surface of amorphous HfO<sub>2</sub>, initially bare, where 2.5 O per nm² are each replaced by 2 Br, recoil ejection of Hf from the surface, Hf launched straight out along the surface normal, 3×Hf-O + 4×Hf-Br bonds, 1.62 Å under the highest atom, A = 1.19 nm², T = 0 K
functional: r2SCAN molecular dynamics
remark: not checked against measurements; may be off, as the trajectory didn't conserve energy well; it passes close to another atom; a learned potential made the glass
critical recoil energy for the Hf to be ejected as HfBr<sub>4</sub>: 11.9 eV

pristine copper (111) substrate, surface Cu atom (bonded to 8 Cu, and to C and Al of the adsorbate; 0.1 Å above the adsorbate-free surface's top heavy atom) beside the adsorbed product of the step AlMe* → Al* + Me* (earlier: AlMe3 monomer dissociates at its bond to Me, then the fragment gives Me to the face), at a coverage of 1.14/nm²
functional: PBEsol ΔSCF on r2SCAN+rVV10 geometries
remark: its lab check passed, but had no case like this; the product may have lower forms
E<sub>B</sub>(Cu 2p3/2) (E<sub>F</sub> = 0, calibrated to one experimental line): 932.80 eV
binding energy offset of the copper 2p3/2 photoemission peak from the substrate's own peak: -0.01 eV

fourth transition state in the aqueous cleavage of the Si-Si bond of SiH2(OH)-SiH3 (a cluster model of silicon) by HF2⁻ with NH4⁺, 3 further explicit waters, etchant at 1 mol/L, its parts already together, associative path; at this point: H transfer
functional: B3LYP-D4/C-PCM
interatomic distance r(Si-Si) for the bond to the departing group: 4.332 Å
imaginary frequency (absolute value): 794 cm^-1

oxygen vacancy (V_O) in a-In<sub>2</sub>O<sub>3</sub>, mean of the samples
functional: HISS + transition-state theory with r2SCAN prefactors
remark: a learned potential made the glass; not checked against measurements; some of HISS's saddles weren't converged
log10 diffusion coefficient (cm²/s) of the defect with charge +2 at T = 100 °C: -19.5
log10 diffusion coefficient (cm²/s) of the defect with charge +2 at T = 200 °C: -15.5
log10 diffusion coefficient (cm²/s) of the defect with charge +2 at T = 300 °C: -13.0
log10 diffusion coefficient (cm²/s) of the defect with charge +2 at T = 400 °C: -11.1

amorphous TiSi with one Ti atom replaced by Be, mean of the per-site values
functional: r2SCAN
remark: not checked against measurements; a learned potential made the glass
E<sub>sub</sub> (vs. bulk Be and bulk Ti): 1.82 eV

interstitial H near the interface of SiO2 on relaxed Si0.25Ge0.75(001), 0.4 Å into the Si0.25Ge0.75 from interface 1, bonded to 2 Si at charge +1, bonded to 1 Si at charge -1
functional: r2SCAN
remark: one site in one model; its rebonding leaves an atom further out short of a bond; the same calculation in HSE06 missed its lab check
effective Hubbard correlation energy U of the defect at charge 0: -0.45 eV

five-coordinate site of α-AlF<sub>3</sub>(01-12), ligand transfer F* + CCl4 → Cl* + CFCl3, which hands Cl to a top Al atom (originally bonded to 5 F), 1.92 nm² surface cell
functional: RPBE//r2SCAN+rVV10
remark: r2SCAN+rVV10 missed its lab check on barriers; the ligand ends on another atom; the saddle may be that of another motion
overall activation barrier including product desorption (maximum energy increase from any state to a subsequent one): 1.15 eV

HfSiO4 (space group I41/amd), La on Hf's site next to Si on Hf's site, charge -1, atom: O with 1 Si at 1.60 Å and 1 Hf at 2.11 Å, 2.7 Å from the defect
functional: r2SCAN ΔSCF
remark: such values missed their lab check
O 1s binding energy shift with respect to the pristine bulk: -1.39 eV
initial-state term of ΔE<sub>B</sub>(O 1s) (defective minus perfect crystal): -1.33 eV
final-state term of the O 1s CLS (referenced to the defect-free bulk): -0.06 eV

GaAs(110) (clean surface), C atom (bonded to 3 H and N; one of 6 alike) of intact adsorbed ZrCp(NMe2)3, at a coverage of 0.74/nm²
functional: PBEsol ΔSCF on r2SCAN+rVV10 geometries
remark: not checked against measurements
C 1s core-level shift (CLS) referenced to C with 3 H and one N as bonded neighbors in an isolated ZrCp(NMe2)3 molecule: -0.22 eV

the reaction MoO(OH)Br2* → MoOBr2* + OH* on Si-terminated Mo5Si3(110)
functional: harmonic transition-state theory on rev-vdW-DF2
remark: this method missed its lab check on barriers
decadic logarithm of the forward rate coefficient in s⁻¹ at 200 °C: 10.3
decadic logarithm of the forward rate coefficient in s⁻¹ at 300 °C: 11.0
decadic logarithm of the forward rate coefficient in s⁻¹ at 400 °C: 11.4
common logarithm of the rate constant of the back reaction in s⁻¹ per site, at 300 °C and unit coverages: 9.5

SiHCl<sub>3</sub>* → SiCl<sub>3</sub>* + H* over Si-terminated CoSi<sub>2</sub>(111) in the presence of 3.6 CO per nm², surface cell area 1.12 nm²
functional: harmonic transition-state theory on RPBE//rev-vdW-DF2
remark: may be too fast, as any rise to the separated fragments isn't counted
base-10 logarithm of the reaction probability per incident gas molecule at 300 °C, if not blocked by the layer: -14.7

first TS in the Si-O bond-breaking reaction of HF<sub>2</sub>⁻(aq) with the SiO<sub>2</sub> model cluster SiF<sub>3</sub>-OSiH<sub>3</sub>, 6 further explicit waters, etchant at 1 mol/L, associative path; at this point: Si-F forms and H transfer
functional: B3LYP-D4/C-PCM
Si–O_LG distance (LG: leaving group): 1.599 Å
imaginary frequency (absolute value): 74 cm^-1
d(Si–F) of the forming bond: 2.398 Å
angle between the incoming and leaving groups at the reaction center: 79 degrees

reaction Ir(cyclo[CCH2CH2CHCHCH2CH2CH])(EtCp)* → Ir(EtCp)* + cyclo[CCH2CH2CHCHCH2CH2CH]* on Si-terminated IrSi(011) (axes b < a < c)
functional: harmonic transition-state theory on rev-vdW-DF2
remark: this method missed its lab check on barriers; the barrier may be far too high, as the path may not begin at the reactant's lowest pose
decadic logarithm of the forward rate coefficient in s⁻¹ at 200 °C: -0.6
decadic logarithm of the forward rate coefficient in s⁻¹ at 300 °C: 1.9
decadic logarithm of the forward rate coefficient in s⁻¹ at 400 °C: 3.6
common logarithm of the rate constant of the back reaction in s⁻¹ per site, at 300 °C and unit coverages: -5.8

aqueous oxidation of the Si-H bond in Si(OH)<sub>3</sub>-H by H<sub>2</sub>O<sub>2</sub> with HF, +3 explicit H2O, [preassociated etchant] = 1 M, stepwise oxidation
functional: LC-ωPBE-D3(BJ)/SMD//B3LYP-D4
remark: this method missed its lab check; the change with temperature is unreliable
base-10 logarithm of the per-bond Eyring rate in s⁻¹ at 80 °C and a pre-associated etchant concentration of 1 mol L⁻¹: -8.5

AlN, sulfur incorporated on the nitrogen sublattice, charge 0, spin 1/2, about Cs symmetry, nucleus: S with 4 Al at 2.21 to 2.31 Å, part of the defect, 2.31 Å from the atom with the most spin
functional: PBEsol on HSE06 geometries
remark: the isotropic part lacks core polarization
isotropic ³³S hyperfine constant: -0.40 MHz
anisotropic ³³S hyperfine parameter b (A∥ = a + 2b): 0.10 MHz

baddeleyite (ZrO<sub>2</sub>), palladium incorporated on the zirconium sublattice, spin state with total moment 2 μB for defect charge +2 and 1 μB for defect charge +1, metastable form of the defect at charge +1
functional: r2SCAN
remark: the same atoms are lower as another defect; one charge would lose its carrier to a band; the host also self-traps holes; such energies were too low in their lab check
vertical hole photoionization energy of the defect in charge state +2: 0.45 eV

amorphous indium-gallium oxide (1:5 In:Ga), O atom (bonded to 3 Ga; 3.12 Å from the defect) at interstitial H (charge -1; as H on metal; nearest metals Ga at 1.7 Å, Ga at 1.8 Å, Ga at 2.7 Å, Ga at 3.2 Å and Ga at 3.2 Å)
functional: LAK on r2SCAN geometries
remark: such values missed their lab check; a learned potential made the glass; usually not the lowest form at this charge
C_Q (e²qQ/h) of ¹⁷O: 3.85 MHz

H interstitial at the SiO<sub>2</sub>/Si<sub>0.75</sub>Ge<sub>0.25</sub>(110) interface (Si<sub>0.75</sub>Ge<sub>0.25</sub> strained to Si), 0.4 Å into the amorphous SiO2 from interface 1, bonded to 1 Si at charge +1, bonded to 1 Si at charge -1, Fermi level at the VBM of Si0.75Ge0.25, against H2 molecules
functional: r2SCAN
remark: one site in one model; its rebonding leaves an atom further out short of a bond; not checked against measurements
formation energy for a defect charge of -1: 1.23 eV

otherwise chlorine-covered germanium (001)-(2×1) surface, reaction BCl3(g) → BCl2* + Cl* (dissociative adsorption) at the two atoms of one dimer (bare Ge and bare Ge), 2.56 nm² surface cell
functional: r2SCAN+rVV10
change in activation energy on including ZPE, with the adsorbed state as the initial state: -0.01 eV
ZPE(TS) − ZPE(separated reactants): 0.00 eV
zero-point energy correction to the adsorption energy before reaction: 0.02 eV
zero-point vibrational contribution to the energy of reaction, with the separated reactants as the zero of energy and the product as the final state: 0.02 eV

amorphous Ru<sub>72</sub>B<sub>28</sub> with one Ru atom replaced by Ge, mean of the per-site values
functional: r2SCAN
remark: not checked against measurements; a learned potential made the glass; some hops end in hardly any well; some hops don't start from their lowest state; only 2 sites gave a value; sites were chosen for an easy hop of the host's atom
hopping barrier to a neighbouring vacant Ru site: 0.76 eV

β-Si<sub>3</sub>N<sub>4</sub>, defect pair of a hydrogen interstitial defect and a missing nitrogen atom, on N bonded to 3 Si at 1.74 Å on average, magnetization 0 μB per cell at charge 0 and 1 μB per cell at charge -1, not the lowest-energy form at charge 0
functional: r2SCAN + one-dimensional multiphonon theory with HSE06 coupling
remark: one charge is never the lowest (negative U); other routes probably dominate; such values missed their lab check badly, and real capture can be far faster
direct MPE hole capture cross section at 300 K (initial charge -1): 3.4e-20 cm²

Si (space group Fd-3m), Bi on Si's site at the Frank partial of vacancy type, Burgers vector 1/3⟨111⟩, line along ⟨110⟩, fault plane (111), core structure: 5/7 ring, with every atom fourfold, one defect per 15.4 Å of line
functional: HSE06 on r2SCAN geometries
remark: the same calculation in r2SCAN missed its lab check
binding energy to the dislocation (positive = attractive) at a Fermi level 0.17 eV above the VBM: 0.73 eV
binding energy to the dislocation (positive = attractive) at a Fermi level 0.92 eV above the VBM: 0.84 eV

third transition state in the aqueous cleavage of the Sn-O bond of Sn(CH3)(OH)2-OSn(OH)2CH3 (a cluster model of a tin-oxo resist) by HF2⁻, 3 further explicit waters, etchant at 1 mol/L, a path on which the metal first binds the new group; at this point: Sn-O breaks
functional: B3LYP-D4/C-PCM
Sn–O_LG distance (LG: leaving group): 2.855 Å
imaginary frequency (absolute value): 66 cm^-1

ordered Hf<sub>0.5</sub>Zr<sub>0.5</sub>O<sub>2</sub> (space group Pc, No. 7), defect pair of a hydrogen interstitial defect and carbon incorporated on the oxygen sublattice, at an O site coordinated by 2 Hf and 2 Zr (mean distance 2.19 Å), magnetic moment 1 μB in charge state 0 and 0 μB in charge state -1, metastable configuration in charge state 0
functional: HISS
remark: one charge is never the lowest (negative U); such barriers missed their lab check, and real ones can be far lower
classical e⁻ capture barrier (CCD curve crossing, q<sub>initial</sub> = 0): 1.10 eV
non-radiative electron-capture barrier by Marcus theory, starting from charge state 0: 1.09 eV

gaseous Cu(acac)(NCMe), name: (acetonitrile)(acetylacetonato)copper
functional: binary-encounter-Bethe (BEB) theory on Hartree-Fock orbitals with an ωB97M-V threshold
remark: not checked against measurements; its ionization threshold is unsure
Maxwellian electron-impact ionization rate coefficient at T<sub>e</sub> = 2 eV: 8.6e-16 m³/s

the gas-phase ligand exchange TaH3Cp2 + SiH3N(CH3)2 → TaH2(N(CH3)2)Cp2 + SiH4
functional: PW6B95-D3(BJ)//ωB97X-D3(BJ)
remark: not checked against measurements
heat of reaction ΔH at 298 K: 57.9 kJ/mol

hydroxylated α-Al<sub>2</sub>O<sub>3</sub>(0001) slab with 15.3 bridging OH per nm² of surface, ordered monolayer of the silanetriol C6H7F9O3Si (O-H* + R-Si(OH)3 → O-Si(OH)2R* + H2O, R = 1H,1H,2H,2H-perfluorohexyl), 1-molecule cell, 2.56 molecules/nm²
functional: rev-vdW-DF2
remark: this kind of calculation missed its lab check; such changes were mostly too negative; the silanes aren't cross-linked
vacuum level shift ΔE<sub>vac</sub> on coating, excluding band bending: 0.86 eV

reaction ZrCp2* → Zr(Cp)* + (Cp)* on Al-terminated D023-ZrAl3(110)
functional: r2SCAN+rVV10//rev-vdW-DF2
remark: this method puts whole depositions too far uphill
reaction energy relative to isolated adsorbed species, without coadsorbate interactions: -0.42 eV

gaseous P(O)H, name: hydridooxophosphorus
functional: binary-encounter-Bethe (BEB) theory on G0W0 levels//ωB97X-D3(BJ)
remark: this method missed its lab check
maximum total electron ionization cross section σ<sub>max</sub>: 5.18 Å²

tetragonal (P42/nmc) Hf0.5Zr0.5O2 with Y on 12.5% of the cation sites and F on 6.25% of the anion sites, stress-free, one quasi-random Hf14Zr14Y4O60F4 cell
functional: PBEsol
remark: not checked against measurements; the tetragonal cell is distorted, and is tetragonal only on average; the atoms moved further after the cell was relaxed, which leaves some stress
shortest pseudocubic lattice parameter: 5.097 Å
intermediate pseudocubic lattice constant: 5.100 Å
long-axis lattice parameter of the pseudocubic cell: 5.209 Å

H interstitial close to the Si(001)/HfSiO<sub>4</sub> interface, 7.9 Å into the Si from interface 2, the lower (001) face of Si against HfSiO4, bonded to 2 Si at charge +1, bonded to 1 Si at charge -1, Fermi level at the VBM of Si, against H2 molecules
functional: r2SCAN
remark: one site in one model; not checked against measurements
formation energy for a defect charge of +1: 1.07 eV
formation energy for a defect charge of 0: 1.60 eV
formation energy for a defect charge of -1: 2.18 eV

amorphous multicomponent oxide with In, Ga and Zn cations in a mole ratio of 1:4:1, O atom (of a hydroxyl; neighbours Ga at 1.93 Å (which has 4 O), Ga at 1.98 Å (5 O); H at 1.003 Å; 1.0 Å from the defect) at interstitial H (charge +1; as a hydroxyl; nearest metals Ga at 2.3 Å, Ga at 2.4 Å, Ga at 2.7 Å, Ga at 3.0 Å and Ga at 3.0 Å), broadening of 1 eV, energy axis shifted so the ZnO peak matches experiment
functional: LAK with a full core hole on r2SCAN geometries
remark: not checked against measurements; a learned potential made the glass
oxygen K-edge photoabsorption cross section at peak 1 of 3: 1.13 Mb
σ<sub>peak</sub> (O K-edge, 2nd of 3 peaks): 1.14 Mb
O K-edge NEXAFS cross section at the 3rd of 3 maxima: 1.14 Mb